DFT results

crystal  symmetry  functional  volume [Å³ per atom]
V₆CN₂  P3̄1m, trigonal  HISS+SOC  10.1
MnRu₂Bi  Fm3̄m, cubic  r2SCAN+rVV10  15.7
Li₂AuAs  P6₃/mmc, hexagonal  PET-OMat-S (machine-learned potential)  17.2
WMoAl₂  Cmmm, orthorhombic  DFT-r2SCAN  15.2